Q: What does mBEEF give for intermetallic AgCu2Al in P-6m2?
A: The near-Fermi-level density of states (DOS, window half-width ≈ 0.2 eV) is 0.207 states/eV per atom and the mean carrier speed at the Fermi energy is 9.888 10⁵ m/s.

Q: What does OFR2 give for the barium gold germanide BaAuGe in P-6m2?
A: The near-Fermi-level density of states (DOS, window half-width ≈ 0.2 eV) is 0.851 states/eV per atom and the mean carrier speed at the Fermi energy is 3.363 10⁵ m/s.

Q: What does GGA-PBEsol give for Ru2CuAl3 in Cmmm?
A: The near-Fermi-level density of states (DOS, window half-width ≈ 0.2 eV) is 0.317 states/eV per atom, the G_VRH is 103.6 GPa, the aggregate Young's modulus Y (VRH) is 262.6 GPa, the isotropically averaged Drude plasma energy is 4.447 eV, the (ρλ)_avg over directions is 15.62 10⁻¹⁶ Ω m² and the polycrystalline Poisson's ratio ν (Hill average) is 0.268.

Task: estimate the r²SCAN+rVV10+SOC result for intermetallic SrZn5 in P6/mmm.
Answer: near-Fermi-level density of states (DOS, window half-width ≈ 0.2 eV) 0.346 states/eV per atom

Task: estimate the TM result for intermetallic TiZr4 in I4/m.
Answer: near-Fermi-level density of states (DOS, window half-width ≈ 0.2 eV) 1.484 states/eV per atom

Q: What does HSEsol give for intermetallic Hf2TaMo3 in P4mm?
A: The near-Fermi-level density of states (DOS, window half-width ≈ 0.2 eV) is 0.758 states/eV per atom.

Q: What does r2SCAN meta-GGA give for YPd in Cmcm (-2.4% uniaxial strain along [010])?
A: The near-Fermi-level density of states (DOS, window half-width ≈ 0.2 eV) is 0.632 states/eV per atom, the mean carrier speed at the Fermi energy is 5.025 10⁵ m/s, the ΔE vs. the undeformed cell is 3.632 meV per atom and the uniaxial stress (tension positive) is -2.259 GPa.

Task: estimate the r²SCAN+D3(BJ) result for Sn2GeSi in Pmm2 (+1.5% (001) biaxial strain, out-of-plane dimension fixed).
Answer: near-Fermi-level density of states (DOS, window half-width ≈ 0.2 eV) 0.038 states/eV per atom, ΔE vs. the undeformed cell 4.992 meV per atom and average in-plane stress (tensile positive) 1.865 GPa

Task: estimate the r²SCAN+rVV10 result for Ti5Ru3 in P4/mmm.
Answer: near-Fermi-level density of states (DOS, window half-width ≈ 0.2 eV) 0.669 states/eV per atom

Task: estimate the DFT-LDA result for intermetallic V4Nb in R-3m (pressure: 12 GPa).
Answer: near-Fermi-level density of states (DOS, window half-width ≈ 0.2 eV) 1.608 states/eV per atom

Q: What does GGA-PBEsol give for the zinc lanthanum nitride ZnLa2N2 in I4/mmm (same cell size and shape as MgLa2N2)?
A: The near-Fermi-level density of states (DOS, window half-width ≈ 0.2 eV) is 0.310 states/eV per atom, the isotropically averaged Drude plasma energy is 3.707 eV, the intraband plasma energy for polarisation parallel to the basal plane is 2.947 eV, the ħω_p,c is 4.884 eV, the (ρλ)_avg over directions is 21.80 10⁻¹⁶ Ω m² and the in-plane ρλ product is 30.69 10⁻¹⁶ Ω m².

Q: What does HSE06 hybrid DFT give for Ge3Sn5 in R3m?
A: The near-Fermi-level density of states (DOS, window half-width ≈ 0.2 eV) is 0.070 states/eV per atom.

Task: estimate the GGA-PBEsol result for intermetallic ScAg2Ga2 in I4/mmm.
Answer: near-Fermi-level density of states (DOS, window half-width ≈ 0.2 eV) 0.659 states/eV per atom

Q: What does LDA (VWN) give for HfSeTe in P3m1 ((0001) in-plane biaxial strain of +2%)?
A: The near-Fermi-level density of states (DOS, window half-width ≈ 0.2 eV) is 0.136 states/eV per atom.

Task: estimate the GGA-PBEsol result for intermetallic Ca2Ni3Sn in R-3m.
Answer: near-Fermi-level density of states (DOS, window half-width ≈ 0.2 eV) 0.598 states/eV per atom, G_VRH 38.24 GPa, aggregate Young's modulus Y (VRH) 100.6 GPa, C11 148.0 GPa, C12 46.89 GPa and C13 66.23 GPa

Q: What does HSE06 hybrid DFT give for the yttrium gold silicide YAu2Si2 in I4/mmm (same cell size and shape as YFe2Si2)?
A: The near-Fermi-level density of states (DOS, window half-width ≈ 0.2 eV) is 0.166 states/eV per atom.